PBE predicts that TiSiO4 [Cmmm] has a volume of 9 Å³/atom.

PBE predicts that Sr2SnHfO6 [Fm-3m] has an energy of formation of -2.8 eV/atom.

PBEsol gives HfNiGe2 [Pmn21] (+2.4% uniaxial deformation along [001]) a lattice constant a of 3.864 Å, a lattice constant b of 5.925 Å, a lattice constant c of 5.531 Å, a density of 10.03 g/cm³, a mean distance to the nearest neighbour of 2.465 Å and a shortest distance from Hf to its first shell of neighbours of 2.698 Å.

PBE gives NaAgCl2 [Amm2] (remark: doubtful: it includes the strain energy of another functional's geometry) an energy of formation of -1.1 eV/atom.

HSE06@PBE gives NaSbF4 [R-3m] a computed smallest direct gap of 5.001 eV.

LAK gives SnGe [P63/mmc] (remark: doubtful: it includes the strain energy of another functional's geometry) an energy relative to the I-4m2 structure of 20.55 meV/atom.

PET-OMAD-S+D3(BJ) (machine-learned potential) predicts that Mg6ZnO7 [R-3m] (biaxial ε∥ = -0.5%, (11-20) plane) has an energy relative to the unstrained cell of 0.579 meV/atom and a mean in-plane stress, positive in tension of -2.014 GPa.

mBJ gives LaBiGa2O6 [P4/mmm] (at 9 GPa) (remark: doubtful) a hole mass (harmonic mean over directions) of 1.361 m_e.

PBEsol gives MgZnH2F2 [Cmmm] a volume of 10 Å³/atom.

PBEsol predicts that HfMoS4 [P-4m2] has a volume of 18 Å³/atom.

revPBE gives RhAl [P-6m2] a lowest optical phonon at the zone centre (negative if imaginary) of 221.6 cm⁻¹.

r2SCAN0 gives α-quartz BeF2 [P3121] a computed band gap of 11.9 eV.

rev-vdW-DF2 predicts that SnGeS2 [Pmc21] has a volume of 23 Å³/atom.

rev-vdW-DF2 gives AgAuB2C2 [P-3m1] a density of states within about 0.2 eV of the Fermi level of 0.234 states/eV per atom.

PBEsol gives SnSi3C4 [Pm] a mean distance from the Sn site to its 2 nearest neighbours of 2.403 Å.

Experiment gives unstrained BAs (F-43m) a density of 5.22 g/cm³. PBE gives zinc blende BAs (biaxial ε∥ = -1.6%, (001) plane) a density of 5.213 g/cm³, a mean distance to the nearest neighbour of 2.070 Å, a shortest distance from B to its first shell of neighbours of 2.070 Å, a longest distance from B to its first shell of neighbours of 2.070 Å and a strain normal to the (001) plane of 0.774 %.